[HSE06 hybrid DFT] InSn3Se4 (P4/mmm), neutral Sn-on-Se antisite (next to 1 In and 5 Sn), 32-atom cell: D(E) averaged from about 0.4 eV below to about 0.4 eV above EF = 0.234 states/eV per atom
[DFT-LDA] ThCr2Si2-type NpCo₂Si₂ (remark: not the ground state): D(E) averaged from about 0.4 eV below to about 0.4 eV above EF = 2.594 states/eV per atom, DOS spin polarization near EF = 0.53 %, highest spin moment of any atom = 0.140 Bohr magnetons
[TM] WRh₃ (P6₃/mmc), substitutional Cd impurity at the Rh site, 1 of 18 replaced: D(E) averaged from about 0.4 eV below to about 0.4 eV above EF = 0.700 states/eV per atom
[HSE06 hybrid DFT] WMoCuAl₉ (P312), neutral antisite Cu on the Al sublattice (site 1 of 4), supercell of 36 atoms: D(E) averaged from about 0.4 eV below to about 0.4 eV above EF = 0.389 states/eV per atom
[optB88-vdW] Ti₄VC₂N₃ (R3m): D(E) averaged from about 0.4 eV below to about 0.4 eV above EF = 0.410 states/eV per atom
[rVV10] Hf3Sn2Se5Te5 (P1), neutral Hf vacancy (site 3 of 3), 30-atom cell (remark: doubtful: the cell, or its vacuum, may be too small for this result): D(E) averaged from about 0.4 eV below to about 0.4 eV above EF = 0.410 states/eV per atom
[SG4] AuCu₂Sn₃ (R-3c): D(E) averaged from about 0.4 eV below to about 0.4 eV above EF = 0.342 states/eV per atom
[r2SCAN+SOC] Ta₃NbP₄ (Imm2), neutral missing Nb atom, supercell of 32 atoms: D(E) averaged from about 0.4 eV below to about 0.4 eV above EF = 0.327 states/eV per atom